Calculated properties

| formula | symmetry | case | method | calculated band gap [eV] |
|---|---|---|---|---|
| Ag2CuNiIn4 | P-6m2 | 2 + 2 superlattice | hybrid DFT (HSE06) | 0.00 |